{"formula": "D022 niobium trialuminide", "case": "Al-site Hf (site 1 of 2), 1 of 27 replaced", "xc": "HSE06", "substitution energy [eV]": 1.1}
{"formula": "In3AlN3P", "sg": "P3m1", "case": "Pb substituting for In (next to 4 N), 1 in 12", "xc": "PBEsol", "substitution energy [eV]": 2.1}
{"formula": "monoclinic FrGaS2", "sg": "C2/c", "xc": "r²SCAN", "V/N [Å3/atom]": 33}
{"formula": "rhombohedral La3ZnN", "sg": "R-3c", "case": "N-site F, 1 of 6 replaced", "xc": "r²SCAN", "density of electronic states g(E) within roughly 0.4 eV on either side of the Fermi level [states/eV per atom]": 0.644}